Formula; Case; Theory; Remark; Result
OH-terminated α-cristobalite SiO2(101) with 4.9 OH nm⁻² as single silanols; "reaction Ga-O-H* + Ti(OMe)4 → Ga-O-Ti(OMe)3* + MeOH (next cycle's ligand exchange; following O-H* + GaMe3 → O-GaMe2* + CH4 and then O-GaMe2* + H2O → O-GaMe(OH)* + CH4 and then O-GaMe(OH)* + H2O → O-Ga(OH)2* + CH4; the grafted Ga is bonded to one O and one OH of the surface), cell area 1.63 nm²"; r2SCAN+rVV10; "this method missed its lab check on barriers; other bonds change too; the reference surface relaxed to a lower form; the starting fragment isn't quite the equation's"; "activation energy E_a measured from the adsorbed state 0.44 eV; overall activation energy (maximum energy increase from any state to any later state, including desorption) 1.55 eV"
Si(110) with all other surface sites terminated by H; "reaction SnH3* + H* → SnH2* + H2(g) (elimination from an adsorbed fragment; the group's H leaves with the other site's H) at two bonded surface atoms (Si-SnH3 and Si-H), cell area 1.25 nm²"; HSE06-D3(BJ)//r2SCAN+rVV10 with a CCSD(T) cluster correction; not checked against measurements; activation energy 2.21 eV
Ge(110) with one H on each top Ge atom; etch step Cl2(g) → Cl (on a further Ge) + Cl (on the site's own Ge and its neighbour Ge), with the surface's Ge-Ge and Ge-Ge parted (the first reaction of Cl2 near the Ge-Ge back bond of (*Ge)(*GeH)2GeCl), 1.36 nm² supercell; HSE06-D3(BJ)//r2SCAN+rVV10; "r2SCAN+rVV10 missed its lab check on barriers; another bond may react more easily"; "E_a from the adsorbed state 0.82 eV; apparent activation barrier relative to the separated reactants 0.55 eV; E_a,rev 1.25 eV; overall barrier (largest rise from any state to a later one) 0.82 eV"